DFT results

crystal	space group	case	method	result	experiment
Fe2O3	C2/c	-	r2SCAN linear response	Weiss constant θ from linear-response Jij -1382 K; MFA Curie temperature from linear-response Jij 1297 K; spin-wave stiffness D from linear response 944 meV Å²	Fe2O3 (hematite, R-3c): Curie-Weiss temperature = -2000 K
LiMnAs	P4/nmm	transition: Néel	r2SCAN linear response	Weiss constant θ from linear-response Jij -3221 K	-